| compound | space group | system | functional | result | measured |
|---|---|---|---|---|---|
| Al<sub>6</sub>Ni<sub>5</sub>Si<sub>4</sub> | I4/mmm | - | DFT-r2SCAN | mass per unit volume 4.48 g/cc; energy relative to competing phases 36 meV/atom; cohesive energy 4.70 eV atom⁻¹; Fermi-level density of states 0.33 per eV per atom | - |
| CrMnNi<sub>2</sub>KF<sub>12</sub> | Pmm2 | - | r²SCAN+U | mass per unit volume 3.53 g/cc | - |
| In<sub>2</sub>HgCsSb<sub>3</sub> | P4<sub>2</sub>/mmc | - | r²SCAN+rVV10 | mass per unit volume 5.91 g/cc; energy relative to competing phases 55 meV/atom; cohesive energy 2.44 eV atom⁻¹; Fermi-level density of states 0.06 per eV per atom | - |
| SnCsAs | P6<sub>3</sub>mc | - | r²SCAN+rVV10 | mass per unit volume 5.13 g/cc; cohesive energy 2.94 eV atom⁻¹ | - |
| Pt<sub>2</sub>Ni<sub>3</sub>Th | P6/mmm | - | DFT-r2SCAN | mass per unit volume 13.87 g/cc; energy relative to competing phases 58 meV/atom; cohesive energy 5.83 eV atom⁻¹; Fermi-level density of states 0.67 per eV per atom | - |
| IrOs<sub>2</sub>Nb | Cmcm | spin polarization neglected | DFT-r2SCAN | mass per unit volume 18.61 g/cc; cohesive energy 7.76 eV atom⁻¹; Fermi-level density of states 0.69 per eV per atom | - |
| K2MnO4 | Cmcm | - | r²SCAN+U | mass per unit volume 2.65 g/cc; energy relative to competing phases 23 meV/atom | K2MnO4 (Pnma): density = 2.8 g/cm³ (296 K) |
| Tc<sub>3</sub>TaC | Pm-3m | - | DFT-r2SCAN | mass per unit volume 12.02 g/cc; cohesive energy 7.02 eV atom⁻¹; Fermi-level density of states 0.675 per eV per atom | - |
| Ba3SrB8O16 | P2/c | - | r²SCAN+rVV10 | mass per unit volume 3.74 g/cc; energy relative to competing phases 25 meV/atom; cohesive energy 6.66 eV atom⁻¹ | - |
| NiAs-type CoS | P6<sub>3</sub>/mmc | - | DFT-r2SCAN | mass per unit volume 5.75 g/cc; energy relative to competing phases 138 meV/atom; cohesive energy 4.21 eV atom⁻¹; Fermi-level density of states 0.50 per eV per atom | density = 5.45 g/cm³ (sulfur-rich CoS1+x, x = 0.04-0.13), cohesive energy = 4.1 eV per atom |
| P<sub>2</sub>O<sub>2</sub>Cl<sub>8</sub> | P-1 | - | PBE+D3 | mass per unit volume 1.94 g/cc | - |
| Sc2Cu | I4/mcm | - | DFT-PBE | mass per unit volume 4.18 g/cc; energy relative to competing phases 84 meV/atom; cohesive energy 4.05 eV atom⁻¹; Fermi-level density of states 1.21 per eV per atom | - |